Simulation summary

Calculations on the reaction Al(N(CH3)2)(EtCp)* → Al(EtCp)* + N(CH3)2* on Al/Co-terminated CoAl(110) with harmonic transition-state theory on r²SCAN+rVV10//rev-vdW-DF2 (remark: the same calculation in rev-vdW-DF2 missed its lab check on barriers; the slab's lower magnetic state isn't used) yield a log10 of the forward rate constant in s⁻¹ (200 °C) of 1.5, a log10 of the forward rate constant in s⁻¹ (300 °C) of 3.6, a log10 of the forward rate constant in s⁻¹ (400 °C) of 5.0 and a log10 of the backward rate constant in s⁻¹ (300 °C, per site at unit coverages) of 4.9.
Calculations on dissociative electron attachment to gas-phase SnH<sub>3</sub>Cl yielding SnH<sub>2</sub>Cl⁻ + H with CCSD(T)//ωB97X-D3(BJ) (remark: not checked against measurements) yield a thermochemical threshold energy at 0 K of 0.59 eV.
Calculations on the band of the umbrella of CH3 bonded to In (2 modes per cell) at the reacting site after the step O-H* + InMe3 → O-InMe2* + CH4 on hydroxylated α-cristobalite SiO<sub>2</sub>(101) (single silanols, 4.9 OH/nm²) (slab model with a cell area of 1.6 nm²) with rev-vdW-DF2 (remark: such values missed their lab check in r2SCAN+rVV10; the product may have lower forms) yield a harmonic wavenumber (intensity-weighted mean) of 1158 cm-1.
With one-shot HSE06 on r²SCAN+rVV10 orbitals and geometries, we obtain for a free-standing (111) film of 6 cation layers cut from polar orthorhombic (Pca21) ZrO2 (polar axis c, 1×2 cell, with 2 × (OH⁻ added on the positive face and H⁺ added on the negative face) per 92 Å² cell) (remark: not checked against measurements) a surface energy (mean of both faces, relative to the crystal and free H2O at 0 K) of 0.91 J/m2, an energy relative to the bulk monoclinic (P21/c) phase and free H2O at 0 K of 279.3 meV per cation, an energy of the crystal that it was cut from relative to the bulk monoclinic (P21/c) phase of 62.4 meV per cation and an energy change from the bare film (per pair of charges put on the faces, taking up H2O, negative if favorable) of -2.051 eV.
Calculations on CH<sub>3</sub>CO* dissociation to CH<sub>2</sub>CO* + H* at the (10-15) surface of ruthenium with rev-vdW-DF2 (remark: this method missed its lab check) yield an activation barrier from the adsorbed reactant of 0.39 eV.
With r²SCAN+rVV10, we obtain for ClF<sub>3</sub>/a-Si<sub>3</sub>N<sub>4</sub> (4.3 NH<sub>2</sub> nm⁻², 4.3 NH nm⁻²) (0.86 intact molecules per nm²) (remark: one small patch, and a learned potential made the glass; the surface is metastable, as it has a lower form; at best metastable, as a reacted form is lower in r2SCAN+rVV10) a deformation energy of the surface of 0.35 eV, a deformation energy of the adsorbate of 0.51 eV, an interaction energy of the deformed adsorbate and surface of -2.39 eV, a nonlocal dispersion term of the adsorption energy of -0.27 eV, a zero-point energy change on adsorption of 0.01 eV and a highest harmonic wavenumber of the adsorbate of 588 cm-1.
Calculations on the reaction O-H* + Hf(MeCp)2Me2 → O-Hf(MeCp)2Me* + CH4 (Hf(MeCp)2Me2 = dimethylbis(methylcyclopentadienyl)hafnium) on amorphous HfO<sub>2</sub> film surface with an areal OH density of 6.7/nm² (1.19 nm² periodic slab, gas held at 10 Pa) with transition-state theory on ωB97M-V//r²SCAN+rVV10 (remark: r2SCAN+rVV10 missed its lab check on sticking probabilities; a higher saddle may lie on the way; an approximate top, which may be no true saddle; one patch of a glass that a learned potential made) yield a log10 of the reverse rate constant in s⁻¹ (250 °C) of -11.6 and a log10 of the reaction probability per collision (250 °C) of -3.3.
In experiments on Al3Nb (I4/mmm), a = 3.842, c = 8.604 Å (D0_22, polycrystal, about 0.6 at.% Ni dissolved, X-ray diffraction). With DFT-r2SCAN, we obtain for D022 niobium trialuminide a lattice constant a of 3.834 Å and a lattice constant c of 8.579 Å.
With ωB97M-V/SMD//B3LYP-D4, we obtain for the first intermediate in the aqueous cleavage of the Si-O bond of SiF3-OGe(OH)3 (a cluster model of SiGe's oxide) by HF with H3O⁺ (3 further explicit waters, etchant at 1 mol/L, its parts already together, associative path; at this point: adduct) a Si-O Wiberg bond order (bond to the leaving group) of 0.70, an intrinsic atomic orbital charge on the central Si of 2.05 e and an intrinsic atomic orbital charge on the leaving O of -0.98 e.
With r²SCAN+rVV10, we obtain for a single Cu adatom on a 1-ML pseudomorphic Ru overlayer on Mo(110) (remark: the added element's arrangement is assumed) an energy change on exchange with a surface atom of 0.656 eV.
With DFT-r2SCAN, we obtain for an O atom (bonded to 2 Hf at 2.06 to 2.21 Å and 2 Zr at 2.22 to 2.66 Å; 2.1 Å from the defect's centre; 4.0 Å into the orthorhombic Hf0.5Zr0.5O2 from the electrode's outer plane that the polarization points away from) at an O vacancy (3.9 Å into the orthorhombic Hf0.5Zr0.5O2 from the electrode's outer plane that the polarization points away from) in a stack of W(001)/Hf<sub>0.5</sub>Zr<sub>0.5</sub>O<sub>2</sub> (orthorhombic)/W(001) + 6.0 O/nm² (remark: one small model of the interface; the stack has a lower, rebuilt form; includes a wider rearrangement of the stack) a Bader charge of O (ground state) of -1.38 e and a gain of electrons on the atom with a core hole (in the bands within about 1 eV of the Fermi level) of 0.00.
Calculations on CH3C(CH2)NCHC adsorbed on Si-terminated CoSi2(111) with rev-vdW-DF2 yield a C-H bond length within the adsorbate of 1.17 Å.
With RPBE + defect scattering theory, we obtain for Co on Al's site in Al3Zr in I4/mmm (the 4c Al site, D023 structure) (remark: not checked against measurements; the functionals differ widely) a residual resistivity in the dilute limit (averaged over directions) of 33.3 μΩ cm per at.%.
With B3LYP-D4/C-PCM with 12 explicit outer waters, we obtain for [CrCl<sub>3</sub>(H<sub>2</sub>O)<sub>3</sub>] in water (octahedral, S = 3/2) a mean bond length from Cr to Cl of 2.362 Å, a mean bond length from Cr to water of 2.037 Å, a number of hydrogen bonds donated to the outer waters of 6 and a number of hydrogen bonds accepted from the outer waters of 7.
Calculations on the gas-phase reaction SbH2(NEt2) → SbH3 + EtN=CHMe with r²SCAN-D4//PBE0-D3(BJ) (remark: not checked against measurements) yield a reaction enthalpy at 298 K of 46.8 kJ/mol.
Calculations on the fourth intermediate in the aqueous oxidation of the Ge-Si bond of Ge(OH)3-SiH3 (a cluster model of SiGe) by H2O2 (3 further explicit waters, etchant at 1 mol/L, multistep oxidation; at this point: with the bond broken and nothing in its place) with B3LYP-D4/C-PCM yield a Ge-Si distance (bond to the leaving group) of 5.451 Å.